Simulation summary

compound  symmetry  system  method  remark  result
Mn2CoNi(1 1 0) slab  P4/mmm  6.1 Å thick  PW91  -  density of states within about 0.2 eV of the Fermi level 1.106 states/eV per atom; spin polarisation near the Fermi level 24.02 %; largest spin moment on one atom 3.595 μB
Ti2O3  R-3c  -  r2SCAN meta-GGA  doubtful  density of states within about 0.2 eV of the Fermi level 0.272 states/eV per atom